Calculated properties

low-density amorphous structure of InGaZnO4 at 5.24 grams per cubic centimetre, O atom (bonded to 1 In, 1 Ga and 1 Zn at 1.85 to 2.21 Å), defect-free, quenched sample 1
functional: r²SCAN with semicore states
remark: such values missed their lab check; a learned potential made the glass
quadrupole coupling C_Q of ¹⁷O: 4.97 MHz